DFT results

* GaP (gallium phosphide) (F-43m, No. 216), [111] tensile deformation with full transverse and shear relaxation: DFT (r2SCAN) (remark: on a coarse k-mesh that may miss the band edges) bandgap at the r2SCAN peak stress 0.52 eV
* gaseous ZnEt(NEtMe), name: ethyl(ethylmethylamido)zinc: r2SCAN-D4//ωB97X-D3(BJ) (remark: not checked against measurements) IE_v 7.20 eV, ionization energy (adiabatic) 7.00 eV
* the reaction CHC* → C2* + H* on Rh(211): harmonic transition-state theory on optB88-vdW//rev-vdW-DF2 (remark: the same calculation in rev-vdW-DF2 missed its lab check on barriers) 200 °C forward rate constant, log10(k/s⁻¹) 2.7, 300 °C forward rate constant, log10(k/s⁻¹) 4.6, 400 °C forward rate constant, log10(k/s⁻¹) 6.0, log10 of the reverse reaction rate per site in s⁻¹ at unit coverages and 300 °C 7.2
* CH3CH(CH3)NH2 on the Ni/Si-terminated NiSi(010) surface (b < a < c setting): detailed balance with unit sticking on r2SCAN+rVV10//rev-vdW-DF2 (remark: the same calculation in rev-vdW-DF2 missed its lab check on binding energies) log10(kd/s⁻¹) for desorption at 200 °C -0.8, log10(kd/s⁻¹) for desorption at 300 °C 2.3, log10(kd/s⁻¹) for desorption at 400 °C 4.4